crystal & space group & case & theory & remark & enthalpy of formation [eV/atom] & measured \\
\hline
Ga2Al2AsP3 & Pm & - & MACE-MPA-0 (machine-learned potential) & - & -0.5 & - \\
spinel cadmium chromium selenide & Fd-3m & - & PBEsol & - & -0.5 & - \\
emplectite CuBiS2 & - & - & PET-OMAD-S (machine-learned potential) & - & -0.3 & formation enthalpy -138.2 kJ/mol (298 K, EMF) \\
Al2CS & P3m1 & - & MACE-MPA-0+D3(BJ) (machine-learned potential) & - & -0.6 & - \\
Li2BiNbO6 & R3 & - & r²SCAN & doubtful: it includes the strain energy of another functional's geometry & -2.0 & - \\
HfTiSi4 & P2/c & - & PET-OMat-S (machine-learned potential) & - & -0.5 & - \\
WMoTe2S2 & - & nanosheet & PBE & - & -0.5 & - \\
CaGa2GeTe & P63mc & - & PET-MAD-S 1.6 (machine-learned potential) & - & -0.5 & - \\
orthorhombic germanium monosulfide & Pnma & nanosheet, 1 monolayer & rev-vdW-DF2 & - & -0.3 & - \\
ZrTi3Pd4Sn4 & P-43m & - & MACE-MPA-0 (machine-learned potential) & - & -0.6 & - \\
In3PAsSb & P3m1 & - & PBE & - & -0.2 & - \\
niobium diantimonide & C2/m & - & PBEsol & - & -0.3 & - \\
SnSiO4 & Cmmm & - & PBE & doubtful: it includes the strain energy of another functional's geometry & -1.9 & - \\
γ-gallium selenide & R3m & - & r²SCAN+D4 & doubtful: it includes the strain energy of another functional's geometry & -0.7 & GaSe (phase not stated): formation enthalpy -158.99 kJ/mol (298 K) \\
HfSn3O8 & Immm & - & RPBE & - & -1.8 & - \\
Pd5Pt3GeSi7 & Pm & - & PBE & doubtful: it includes the strain energy of another functional's geometry & -0.5 & - \\
GaAl4AsP4 & I-4 & - & PBE+D3(BJ) & doubtful: it includes the strain energy of another functional's geometry & -0.6 & - \\
In3GaAlP5 & Imm2 & - & PBEsol & - & -0.3 & - \\
TaNb3V2C6 & C2/m & - & SevenNet-0 (machine-learned potential) & - & -0.5 & - \\
magnesium metagermanate & C2/m & - & PBE & - & -2.0 & MgGeO3 (phase not stated): formation enthalpy -1208.3 kJ/mol, or -2.5046 eV/atom (298 K) \\
MgHgSeTe & R3m & - & PBEsol & - & -0.5 & - \\
tetragonal scheelite BiVO4 & I41/a & - & PBEsol & - & -2.0 & - \\
SnCN2H5I2Br & Pm & - & PET-MAD-S 1.6 (machine-learned potential) & - & -0.5 & - \\
Cs2InAlBr2Cl4 & I4/mmm & - & PBEsol & - & -1.6 & - \\
Pb3STe2 & I4/mmm & - & PBE & doubtful: it includes the strain energy of another functional's geometry & -0.4 & - \\
Lu2Sc2As3P & I4/mmm & - & PET-MAD-S 1.6 (machine-learned potential) & - & -1.7 & - \\
Be2Zn4TeS2Se3 & Cm & - & PBEsol & - & -0.7 & - \\
Sn4Ge9Si3 & P3m1 & - & PBEsol & - & 0.1 & - \\
Ta2NbVO10 & Pm & - & rSCAN & doubtful: it includes the strain energy of another functional's geometry & -2.8 & - \\
In2AlBO6 & R32 & - & PBEsol & doubtful: it includes the strain energy of another functional's geometry & -2.1 & - \\
rhombohedral antimony triselenide & - & - & PET-MAD-S 1.6+D3(BJ) (machine-learned potential) & - & -0.3 & Sb2Se3 (Pnma): formation enthalpy -128.7 kJ/mol (298.15 K) \\
Tl3SbS4 & I-43m & - & PET-MAD-S 1.6 (machine-learned potential) & - & -0.4 & - \\